DFT results

SiGe2N4 (P2_1/m, #11)
functional: MACE-MPA-0+D3(BJ) (machine-learned potential)
energy of mixing from Ge3N4 and Si3N4 in the P63/m structure: 3.212 meV/atom